First-principles data

When ordered CuGa0.5Al0.5Se2 (I-4, tetragonal) is calculated with r²SCAN, the frequency of the highest polar LO mode is 366 cm⁻¹. We ran r²SCAN on Ba(AsF6)F (P-1, triclinic) and found that its maximum phonon frequency is 742 cm⁻¹, its highest long-wavelength LO phonon frequency ωLO is 742 cm⁻¹, its average phonon frequency ⟨ω⟩ is 308 cm⁻¹, its Debye temperature from the first moment of the phonon density of states is 591 K, its largest gap in the phonon spectrum is 134 cm⁻¹ and its zero-point energy correction is 57.3 meV/atom. We ran r²SCAN+rVV10 and r²SCAN on ordered Cd0.6Zn0.4Te0.2Se0.8 (Imm2, orthorhombic) (remark: signs depend on the cell's orientation) and found that its piezoelectric strain coefficient d15 is 5.0 pC/N, its piezoelectric strain coefficient d24 is -5.4 pC/N, its piezoelectric strain coefficient d31 is 1.7 pC/N, its piezoelectric strain coefficient d32 is -2.0 pC/N and its piezoelectric strain coefficient d33 is 0.9 pC/N. We ran r²SCAN on Al2TiO5 (Cmc2_1, orthorhombic) and found that its band center of the strongest IR absorption is 545 cm⁻¹, its band strength A of the most intense IR absorption is 2657 km/mol, its infrared intensity sum is 8865 km/mol and its frequency of the highest polar LO mode is 943 cm⁻¹. When In3MoO7 (P2_1, monoclinic) is calculated with r²SCAN+U and HSE06, the stiffness matrix element C11 is 302 GPa, the stiffness matrix element C12 is 145 GPa, the stiffness matrix element C13 is 117 GPa, the stiffness matrix element C22 is 250 GPa, the stiffness matrix element C23 is 88.1 GPa and the stiffness matrix element C33 is 224 GPa. When NbO2 (P2_1/c, monoclinic) is calculated with r²SCAN+SOC (remark: The undoped crystal's own electrons and holes change the coefficient by 10 μV/K or more up to 10¹⁸ per cm³ at 300 K, up to 10²⁰ at 600 K and up to 10²¹ at 900 K, and the second set's often at heavier doping and lower temperature too. Those values, of which some even have their sign reversed, hang on the gap, and on giving electrons and holes the same relaxation time. r2SCAN usually makes a gap too narrow. HSE06 gives these bands a gap of 0.99 eV), the relaxation-time-normalized conductivity at room temperature (undoped, third-highest principal value) is 0.0028 ×10¹⁸ per Ω m s, the relaxation-time-normalized conductivity at 600 K (undoped, third-highest principal value) is 0.23 ×10¹⁸ per Ω m s and the relaxation-time-normalized conductivity at 900 K (undoped, third-highest principal value) is 1.1 ×10¹⁸ per Ω m s. When Rh2UO6 (P42/mnm) (at 300 K) is calculated with r²SCAN, the phononic part of the thermal conductivity for heat flow along the crystallographic a axis is 21 W/(m K), the lattice thermal conductivity along the b axis is 21 W/(m K) and the lattice thermal conductivity along [001] is 24 W/(m K). When Sr2MnHfO6 (C2/m, monoclinic) (absolute temperature 600 K) is calculated with r²SCAN+U, the lattice thermal conductivity κL of an individual 100 nm crystallite along the a axis is 2.3 W/(m K), the κL along b in a single 100 nm grain is 2.3 W/(m K) and the c-axis lattice thermal conductivity of a single 100 nm grain is 2.5 W/(m K). We ran r²SCAN on MgZr(BO3)2 (R-3, rhombohedral) and found that its one-dimensional rms displacement of Mg atoms at 298 K is 0.074 Å, its one-dimensional rms displacement of Zr atoms at 298 K is 0.064 Å, its one-dimensional rms displacement of B atoms at 298 K is 0.069 Å and its one-dimensional rms displacement of O atoms at 298 K is 0.076 Å. When Ca4VF10 (C2/m, monoclinic) is calculated with r²SCAN+U, the F a-axis RMS displacement at 298 K is 0.097 Å, the rms displacement u_rms of F along [010] at T = 298 K is 0.097 Å and the root mean square atomic displacement (F, ∥ c, 298 K) is 0.093 Å. We ran r²SCAN on Ti2GaN (P63/mmc) and found that its average Ti vibrational frequency ωav is 283 cm⁻¹, its average Ga vibrational frequency ωav is 146 cm⁻¹ and its average N vibrational frequency ωav is 553 cm⁻¹. We ran HSE06+SOC on electrons in Cd3BeTe4 (P-43m) and found that its S (300 K, doping 1e+18 cm⁻³) is -237 uV/K, its S (300 K, doping 1e+19 cm⁻³) is -84 uV/K and its S (300 K, doping 1e+20 cm⁻³) is -24 uV/K.